Calculated properties

crystal	symmetry	functional	remark	result
Sr(SCN)2	C2/c	HSE	-	theoretical band gap 5.01 eV
K₄Na₂Pd(HIO₆)₂·8H₂O	P1̄	r²SCAN	-	shear modulus 10.6 GPa; Young's modulus 28.9 GPa; Poisson ratio 0.36; density 2.96 g/cm³; hydrostatic bulk modulus 34.3 GPa; universal anisotropy index 2.5
AgRbSe₃	C2/c	r2SCAN+rVV10	-	distance to the next valence band 0.43 eV
PdRbCsSe₂	Imm2	r2SCAN+rVV10	-	distance to the next valence band 0.36 eV
PdLi₂H₂	I4/mmm	r²SCAN	-	resistivity times mean free path along worst axis 468 ×10⁻¹⁶ Ω m²
Cu₂Ba₂SbO₆	C2/m	r2SCAN+U	-	sizes of spin moments (with spin-orbit coupling, Cu) 0.31 μB; net spin moment (with spin-orbit coupling) 1.00 μB per formula unit
InMnTbBr₆	P3̄1c	r2SCAN+U+rVV10	-	net moment without 4f moments 0.00 μB per formula unit
NbRb₅O₄F₂	Amm2	r²SCAN	-	electron density of states mass 0.58 m_e; effective density of conduction states at 300 K 1.1e+19 per cm³; distance to the next conduction band 1.60 eV; hole mass 6.8 m_e; hole density of states mass 15 m_e; effective density of valence states at 300 K 1.5e+21 per cm³
Zn₅Ca	Cmcm	r²SCAN	-	resistivity times mean free path along worst axis 17.4 ×10⁻¹⁶ Ω m²
GeV₂S₄	C2/m	HSE	-	theoretical band gap 0.00 eV
ScEr₂Li₃Se₆	C2/m	HSE	4f levels left out	theoretical least direct gap 2.88 eV
CdRbB₃O₆	C2/c	r²SCAN	-	electron density of states mass 0.59 m_e; effective density of conduction states at 300 K 1.1e+19 per cm³; distance to the next conduction band 1.04 eV; hole mass 3.5 m_e; hole density of states mass 6.1 m_e; effective density of valence states at 300 K 3.8e+20 per cm³
AuPd₃Ni₂	P4/mmm	r²SCAN	-	interband ε2 (3 eV) 11; interband ε2 (5 eV) 4.7
Rh₂Y₆O	P2₁/c	r²SCAN	-	magnetic moment 0.06 μB/atom
SnPd₁₄Ti	P4/mmm	r²SCAN	-	states at the Fermi level per eV per atom of its element (Ti 3d) 0.55; states at the Fermi level per eV per atom of its element (Pd 4d) 0.81; states at the Fermi level per eV per atom of its element (Sn 5s) 0.11; states at the Fermi level per eV per atom of its element (Sn 5p) 0.37
NbY₂C₂	C2/c	r²SCAN	-	elastic constant (C46) 2.8 GPa
PtCu5Zn4	C2/m	r²SCAN	-	interband ε2 (0.5 eV) 129; interband ε2 (0.75 eV) 49; interband ε2 (1 eV) 27; interband ε2 (1.25 eV) 16; interband ε2 (1.5 eV) 9.6; interband ε2 (2 eV) 7.5
Mg14NiCrO16	Pmmm	r2SCAN+U	-	electron density of states mass 4.1 m_e; effective density of conduction states at 300 K 2.1e+20 per cm³; distance to the next conduction band of its spin 0.01 eV; hole mass 1.1 m_e; hole density of states mass 2.9 m_e; effective density of valence states at 300 K 1.2e+20 per cm³
CeNaFr₂I₆	Fm3̄m	r2SCAN+U	-	other spins edge below the valence band top 0.55 eV; other spins edge above the conduction band bottom 0.91 eV
ZnBi₂O₆	P3̄1m	r²SCAN	-	nearest neighbours (Bi–O) 2.12 Å; nearest neighbours (Zn–O) 2.16 Å
Ga₂ZnFeSr	P4/mmm	r²SCAN	-	field gradient Vzz (Sr) 0.66 ×10²¹ V/m²; field gradient's asymmetry (Sr) 0.00; quadrupole coupling size (Sr) 4.85 MHz; highest NQR line (Sr) 0.808 MHz; field gradient Vzz (Fe) -1.68 ×10²¹ V/m²; field gradient's asymmetry (Fe) 0.00
AlNiTe	R3m	r2SCAN+rVV10	-	states at the Fermi level 0.21 per eV per atom
C20H20S4Sn	I-4	r2SCAN+rVV10	-	theoretical least direct gap 3.88 eV; theoretical band gap with spin-orbit coupling 3.88 eV
Ga₂Pt₂YLi	P3̄m1	r²SCAN	-	resistivity times mean free path along worst axis 14.0 ×10⁻¹⁶ Ω m²